Simulation summary

Crystal & Symmetry & Case & Functional & Ionization potential [eV] \\
\hline
BiAsSe3 & R3m & sheet, 3 layers & rVV10 & 5.66 \\
Cd$_{3}$O$_{2}$Cl$_{2}$ & P2$_{1}$/c & (001)-oriented surface, thickness t = 8.9 Å & DFT-r2SCAN & 6.66 \\
Ta$_{4}$Co$_{2}$PdSe$_{12}$ & - & neutral selenium vacancy (site 6 of 6) in a sheet, supercell size: 38 atoms & DFT-HSE06 & 5.52 \\
AuCsC$_{2}$ & P4/mmm & (110)-oriented surface, thickness t = 6.7 Å & r2SCAN+rVV10+SOC & 4.26 \\
K2NiF4-type Ca2SiO4 & I4/mmm & (100) surface, 7.1 Å film & DFT-PBEsol & 4.15 \\
germanium monophosphide & P-3m1 & 2D slab, 3-layer stack & r2SCAN+D3(BJ) & 5.08 \\
HgCu$_{2}$GeS$_{3}$Te & Cm & (010)-oriented surface, thickness t = 7.9 Å & BEEF-vdW & 5.73 \\
dicalcium plumbide & Pnma & (100)-oriented surface, thickness t = 11.0 Å & HSEsol & 2.93 \\
Zr$_{2}$Sc$_{2}$O$_{7}$ & C2/m & (110)-oriented surface, thickness t = 15.8 Å & DFT-HSE06 & 7.83 \\
Ag2AlBSe4 & I-4 & (100) surface, 14.4 Å film & DFT-r2SCAN & 5.75 \\
cesium monouranate & I4/mmm & (100)-oriented surface, thickness t = 8.7 Å & DFT-HSE06 & 4.35 \\
Ge4SSe3 & P21/m & sheet, 1 layer & rVV10 & 4.82 \\
ordered Hg$_{0.2}$Zn$_{0.8}$S$_{0.8}$Se$_{0.2}$ & Imm2 & (100)-oriented surface, thickness t = 7.8 Å & mBEEF & 6.12 \\
marrite (PbAgAsS$_{3}$) & - & (001)-oriented surface, thickness t = 3.6 Å & DFT-PBEsol & 5.10 \\
ordered InSbSe$_{1.5}$Te$_{1.5}$ & C2/m & 2D slab, 2-layer stack & HSE06+D3(BJ) & 5.60 \\
orange mercury(II) iodide & I4$_{1}$/amd & 2D slab, 1 layer thick & r2SCAN+D3(BJ) & 6.69 \\
BaYCuSe3 & P21/m & (010) surface, 8.2 Å film & MS-PBEl & 4.54 \\
InBi$_{3}$Se$_{6}$ & P2$_{1}$/m & (010)-oriented surface, thickness t = 6.2 Å & DFT-r2SCAN & 5.71 \\
InScSr & P4/nmm & (100)-oriented surface, thickness t = 4.9 Å & DFT (LDA) & 1.85 \\
Mg$_{2}$BaS$_{3}$ & Immm & (010)-oriented surface, thickness t = 12.9 Å & WC & 4.45 \\
B3NPAs & Cm & (010) surface, 8.9 Å film & optB88-vdW & 5.60 \\
Ba4N2HBr & R-3m & (11-20) surface, 8.0 Å film & r2SCAN+D3(BJ)-ATM & 2.24 \\
ordered Hg$_{0.2}$Zn$_{0.8}$Se$_{0.2}$Te$_{0.8}$ & R3m & (11-20)-oriented surface, thickness t = 6.4 Å & DFT-PBEsol & 5.24 \\
BiCa$_{2}$F & P2$_{1}$/c & (100)-oriented surface, thickness t = 8.8 Å & r2SCAN+D3(BJ)-ATM & 3.16 \\
LiBC & P63/mmc & (11-20) surface, 5.5 Å film & vdW-DF-cx & 4.24 \\
Hg2Zn2STe3 & Cm & (010) surface, 10.8 Å film & DFT (LDA) & 5.44 \\
ordered Cd$_{0.8}$Zn$_{0.2}$Se$_{0.2}$Te$_{0.8}$ & Cm & (010)-oriented surface, thickness t = 4.5 Å & DFT-r2SCAN & 5.69 \\
InGa3AlSb5 & Cm & (010) surface, 6.6 Å film & DFT-HSE06 & 5.04 \\
Cs3AuO & P63/mmc & (10-10) surface, 6.7 Å film & DFT-HSE06 & 3.55 \\
α-cuprous aluminum tetrabromide & - & (101)-oriented surface, thickness t = 10.0 Å & GAM & 5.79 \\
AlGa$_{5}$N$_{3}$As$_{3}$ & P31m & (10-10)-oriented surface, thickness t = 10.7 Å & r2SCAN+SOC & 4.63 \\
Ca2Ge3O8 & C2/m & (110) surface, 15.4 Å film & DFT (LDA) & 7.08 \\